Simulation summary

AuCu2Sn4, (0001) film, about 9 Å thick (on the ordered crystal's own axes), with Bi for the outermost Sn by r2SCAN => density of electronic states g(E) within roughly 0.2 eV on either side of the Fermi level 0.453 states/eV per atom
CaThBr6 [Pmma], sheet, 2 layers by r²SCAN+rVV10 (remark: doubtful: a label or description may not fit the structure that was computed) => calculated lowest direct band-gap energy E_dir 2.611 eV
Fe₄LaSr₃O₁₂ [Im-3m] by mBEEF (remark: doubtful) => spin polarization near E_F -10.44 %
PtIr₃ [I4/mmm], neutral Cᵢ, 32-site supercell, μ_Pt at the Pt-rich limit by r²SCAN+SOC => formation energy E_f 2.28 eV
corundum-type In2O3 [R-3c], Si substituting for O, 1 in 18 by PBEsol+D3 => calculated width of the largest electronic gap close to E_F 0.306 eV, calculated ε(lowest unoccupied) − ε(highest occupied) 0.306 eV [observed: undoped In2O3 (corundum (α), R-3c): optical gap = 3.7 eV]
Cr₂ZrHf₂N₅ [R-3m], neutral Hf_Cr, 40-atom host supercell by HISS => net spin magnetic moment per cell 19.77 μ_B, largest atomic spin magnetic moment 2.766 μ_B
TaSi₂C₃(110) slab [Cmc2₁], 14.8 Å thick film by PET-OMat-S (machine-learned potential) => surface energy 2.17 J/m2
Ga2Al4P5As [Cm], Pb substituting for Al (site 3 of 4), 1 in 12 by r2SCAN => substitutional energy 2.77 eV
CoFe₂ [P-3m1] by vdW-DF2 => net spin moment 2.27 μ_B/atom
Ge₂PtS₂Te₂ [C2/m] by r²SCAN+D3(BJ) (remark: doubtful: the gap is so narrow that the bands may be inverted) => harmonic mean of the directional hole effective masses 0.459 mₑ
BiCaS₂Br(010) slab [C2/m], 8.0 Å thick film by PBEsol => CBM depth below vacuum 3.66 eV
AlPd [P2₁3], vanadium on the palladium site, 12.5% V substitution by HSE06 => density of electronic states g(E) within roughly 0.4 eV on either side of the Fermi level 0.218 states/eV per atom, spin polarization near E_F 15.52 %, net spin magnetic moment per cell 3.783 μ_B, largest atomic spin magnetic moment 2.731 μ_B
AlCu₂BSe₄(100) slab [I-4], 10.8 Å thick film by HSE06 => average distance from each atom to its closest neighbor 2.163 Å, geometric slab thickness excluding atomic radii 11.47 Å, minimum distance between any two atoms 1.869 Å
6H-FeBaO₃ [P6₃/mmc], neutral V_O (site 1 of 2), 30-atom host supercell by r2SCAN => density of electronic states g(E) within roughly 0.4 eV on either side of the Fermi level 0.211 states/eV per atom, spin polarization near E_F -72.04 %, net spin magnetic moment per cell 22 μ_B, largest atomic spin magnetic moment 3.749 μ_B
ordered InTe₀.₅S₀.₅, neutral V_In (next to 1 In and 3 Te) in a sheet, 36-atom host supercell by PBEsol (remark: doubtful) => electron work function 5.66 eV
InScYN₃ [P2/m], neutral V_Y, 24-atom host supercell by HSE12s => calculated ε(lowest unoccupied) − ε(highest occupied) 0.000 eV